ZnRhLaGe2 (I-4m2) by r²SCAN -> electric field gradient Vzz at La 0.42 ×10²¹ V/m², La quadrupolar asymmetry parameter ηQ 0.00, absolute value of the nuclear quadrupole coupling constant of lanthanum 2.09 MHz, maximum lanthanum nuclear quadrupole resonance (NQR) frequency 0.447 MHz, electric field gradient Vzz at Rh -0.55 ×10²¹ V/m², Rh quadrupolar asymmetry parameter ηQ 0.00
BeCoNpP2 (I-4m2) by r²SCAN -> average volume per atom 14 Å^3/atom
Ir5Mo4V (P4/mmm) by r²SCAN -> bulk modulus B 326 GPa
GaCs3Te3 (C2/m) by r2SCAN+rVV10 -> mean Cs Bader volume 42.4 Å³, mean Ga Bader volume 18.1 Å³, mean Te Bader volume 56.2 Å³
Sn3La5Se (P63/mcm) by r²SCAN -> total spin magnetic moment with spin-orbit coupling 0.99 μB per formula unit
spinel Sc2ZnSe4 by r2SCAN + SOC -> spin-orbit splitting energy Δ0 of the valence band 0.42 eV, spin-splitting energy ΔE (VB) 0.00 meV, valence-band linear Rashba/Dresselhaus spin-splitting coefficient 0.00 eV Å, spin splitting ΔCB 0.00 meV, spin-splitting coefficient αCB 0.00 eV Å
AgPd14Te (Amm2) by r²SCAN -> magnetic moment 0.1 μ_B/atom
Co5Y2B4 (Fmmm) by r²SCAN -> imaginary part of the interband dielectric function at 3 eV 11, imaginary part of the interband dielectric function at 5 eV 8.2